formula, symmetry, method, result
Y5Sn3, I4/mcm, DFT (r2SCAN), mean Bader basin volume V_Bader of Y 20.0 Å^3; mean Bader basin volume V_Bader of Sn 42.1 Å^3
orthorhombic Ga2PdLa5, "Pbam, #55", DFT (r2SCAN), mean Bader basin volume V_Bader of La 27.2 Å^3; mean Bader basin volume V_Bader of Pd 33.2 Å^3; mean Bader basin volume V_Bader of Ga 35.1 Å^3
monoclinic In3ZnLa2, "Cm, #8", DFT (r2SCAN), mean Bader basin volume V_Bader of La 25.7 Å^3; mean Bader basin volume V_Bader of Zn 21.9 Å^3; mean Bader basin volume V_Bader of In 29.3 Å^3
Hf3Zr3MnBi2, P-62m, DFT (r2SCAN), mean Bader basin volume V_Bader of Hf 20.2 Å^3; mean Bader basin volume V_Bader of Zr 17.8 Å^3; mean Bader basin volume V_Bader of Mn 21.8 Å^3; mean Bader basin volume V_Bader of Bi 32.0 Å^3
Sr3Ta2O2N4, I4/mmm, DFT (r2SCAN), mean Bader basin volume V_Bader of Sr 16.8 Å^3; mean Bader basin volume V_Bader of Ta 11.4 Å^3; mean Bader basin volume V_Bader of O 17.1 Å^3; mean Bader basin volume V_Bader of N 15.0 Å^3
HfTi2S, Cmcm, DFT (r2SCAN), mean Bader basin volume V_Bader of Hf 18.4 Å^3; mean Bader basin volume V_Bader of Ti 13.5 Å^3; mean Bader basin volume V_Bader of S 18.9 Å^3
FrInTe, Cmcm, r2SCAN+rVV10, mean Bader basin volume V_Bader of Fr 45.0 Å^3; mean Bader basin volume V_Bader of In 31.8 Å^3; mean Bader basin volume V_Bader of Te 51.1 Å^3
rhombohedral Au4Mg3, "R-3, #148", DFT (r2SCAN), mean Bader basin volume V_Bader of Mg 5.6 Å^3; mean Bader basin volume V_Bader of Au 26.5 Å^3